According to r2SCAN+rVV10, initially bare Co(0001), after adsorbing 14.3 Cl per nm² (0.63 nm² cell) (remark: a rebuilt layer, which a real surface needn't reach; from a provisional projection) has a pre-modification mean ICOHP of the Co-Co back bonds that survive, at surface Co that becomes bonded to 1 added Cl of -1.26 eV and a mean ICOHP per intact Co–Co back bond in the modified surface, surface Co carrying 1 added Cl of -1.20 eV.